DFT results

crystal; case; method; out-of-plane kinetic energy of the departing fragment at 217.55 fs [eV]; out-of-plane kinetic energy of the departing fragment at 243.5 fs [eV]; out-of-plane kinetic energy of the departing fragment at 268.82 fs [eV]
fluorinated monoclinic HfO2(001), with 7.6 bridging F per nm², then modified (O replaced by 2 F: 0.9 per nm²); recoil ejection of HfF from the surface, kick along the outward normal to the group HfF as a whole with ligands that it shared with its neighbours, which has 5 Hf-O, 1 Hf-F and 1 F-Hf bonds to the surface and whose Hf lies 2.23 Å below the highest atom, 1.06 nm² cell at 0 K, one trajectory after a recoil of 27.05 eV, the departing fragment being the kicked atoms with any ligands that hung on them, less any that have broken away; r2SCAN molecular dynamics; 3.52; 3.83; 4.09